Computed values

Compound; Space group; System; Theory; Remark; Effective mass of electrons [m₀]; experimental value
cubic barium titanate; -; uniaxially strained by +1.5% along [110]; WC; -; 0.56; unstrained BaTiO3 (phase not stated): electron mass 10 m_e (smallest effective mass, slightly oxygen-deficient)
BC2P; No. 17; -; PW91; -; 0.41; -
Rb3NbO8; No. 121; -0.5% biaxial strain parallel to (100); r2SCAN; -; 2.31; -
MgHgZn2Te4; No. 115; uniaxially strained by -2.25% along [100]; PBE+D3; -; 0.08; -
Cu2ZnHfS4; I-4; +2% uniaxial strain along [110], other dimensions held; PBE; -; 0.58; -
cubic rubidium hexabromostannate; -; (110) biaxial strain, ε_∥ = +1%, ε_⊥ = 0; GLLB-SC; -; 0.49; -
MgTaNbO6; P-421m; -3% biaxial strain in the (100) plane; r2SCAN; -; 1.42; -
ScCu2InO4; C2/m; -; AM05; -; 0.48; -
SrCa3Zn2N4; Amm2; -; LDA; doubtful; 0.33; -
Mg4SiGe3N8; No. 1; -; PBEsol; -; 0.27; -
cubic RbNiF3; Pm-3m; -; PBE; -; 2.27; -
LaZrNO2; No. 51; -; RPBE; -; 0.53; -